First-principles data

## MgZrGa₆ (P4/mmm, #123), neutral missing zirconium atom (v_Zr), 32-atom simulation cell, with respect to the elemental phases
DFT (PBEsol) results
E_form: 2.44 eV

## La₃Ir₂PtSn₃ (P31m, #157), gallium-for-tin substitution (Ga_Sn), on 1 of 9 sublattice sites
r2SCAN meta-GGA results
electronic density of states near the Fermi level (within about 0.4 eV): 0.497 states/eV per atom

## Cs₂Cu₆S₂TeSe (Cm, #8)
PET-OMAD-S (machine-learned potential) results
enthalpy of formation: -0.39 eV atom⁻¹

## TaPd₂Zn, (110) thin film, about 8 Å thick, with platinum in place of the outermost palladium
HSE06 hybrid DFT results
electron work function: 4.76 eV

## LaTi₂Ir₂ (I4/mmm, #139), neutral titanium self-interstitial (Tiᵢ), supercell size: 25 atoms
HISS results
electronic density of states near the Fermi level (within about 0.4 eV): 0.590 states/eV per atom

## Ag₂ZnGeS₄ (Pmn2₁, #31)
PET-OMAD-S (machine-learned potential) results
lowest optical phonon frequency at Γ (imaginary shown as negative): 34.82 1/cm

## Sr₂Ca (I4/mmm, #139), (110)-oriented surface, film thickness 14.5 Å
HSE06 hybrid DFT results
calculated energy gap: 0.00 eV

## Y2GeAs (Cmcm), (001) surface, 4.0 Å film
HSE06 hybrid DFT results
remark: doubtful: this k-mesh is coarse for a metal
E_vac − E_VBM: 3.13 eV

## HfRhNi₂ (P4/mmm, #123), copper-for-rhodium substitution (Cu_Rh), on 1 of 8 sublattice sites
r2SCAN meta-GGA results
remark: doubtful: two programs disagree under PBEsol
total spin magnetic moment of the cell: 3.23 μ_B

## rhombohedral LaCuO₃, arsenic-for-copper substitution (As_Cu), 12.5% As doping
HSE06 hybrid DFT results
electronic density of states near the Fermi level (within about 0.4 eV): 0.061 states/eV per atom

## MgNi₂Si₂ (I4/mmm, #139)
MACE-MPA-0 (machine-learned potential) results
elastic stiffness coefficient c44: 18.06 GPa
Poisson's ratio (Hill): 0.393
speed of sound (longitudinal, polycrystalline): 5.548 km/s
transverse elastic wave velocity in the polycrystal: 2.333 km/s
Debye temperature from elastic wave velocities: 323.8 K

## spinel MgSc₂Se₄
r2SCAN meta-GGA results
me*: 0.50 m_e

## FeIr₃ (P4/mmm, #123), beryllium-for-iron substitution (Be_Fe), on 1 of 8 sublattice sites
DFT (PBEsol) results
substitutional energy: 0.16 eV

## Ga₃AlAs₃Sb (R3m, #160), (11-20)-oriented surface, film thickness 10.2 Å
mBEEF results
E_vac − E_VBM: 5.22 eV

## HfZr3Co4Ni4Zn4 (P-43m)
DFT-LDA results
remark: doubtful: it includes the strain energy of another functional's geometry
enthalpy of formation: -0.37 eV atom⁻¹

## Ba₂CaLaTe₄ (P2/m, #10)
HSE06 hybrid DFT results
enthalpy of formation: -1.90 eV atom⁻¹

## Zr₂Co₂Sn (P4/mbm, #127), (100)-oriented surface, film thickness 10.6 Å
HSEsol results
remark: doubtful: it includes the strain energy of another functional's geometry
surface energy σ: 2.05 J/m²

## Mn₃Al₉Si (P6₃/mmc, #194), gallium-for-aluminum substitution (Ga_Al) (13-fold site), on 1 of 18 sublattice sites
r2SCAN meta-GGA results
lattice constant a: 7.460 Å
c-axis length: 7.700 Å
avg. dopant–NN distance (13 neighbors): 2.809 Å
ΔV/V (per-atom volumes): 0.068 %

## CaAl₂Te₄ (P4/nbm, #125), (100)-oriented surface, film thickness 8.0 Å
GAM results
calculated energy gap: 1.85 eV

## Hf₂TiSe₆, neutral hafnium antisite on the titanium site (Hf_Ti) in a sheet, supercell size: 36 atoms
HSE06 hybrid DFT results
CBM depth below vacuum: 4.99 eV

## Ni₃ZnO₇ (R-3, #148), nitrogen-for-oxygen substitution (N_O) (next to 3 Ni), on 1 of 28 sublattice sites
r2SCAN meta-GGA results
total spin magnetic moment of the cell: 1 μ_B
maximum site-projected spin moment: 0.549 μ_B

## Cr4AlGeC2 (P-6m2), (11-20) surface, 4.3 Å film
DFT (PBEsol) results
surface energy σ: 2.67 J/m²

## TaIr₄Al₅ (P4/mmm, #123), (101)-oriented surface, film thickness 8.7 Å
PET-OMat-S (machine-learned potential) results
surface energy σ: 2.37 J/m²

## Y6Al2O (Fm-3m), (111) surface, 21.8 Å film
DFT-LDA results
electronic density of states near the Fermi level (within about 0.2 eV): 0.978 states/eV per atom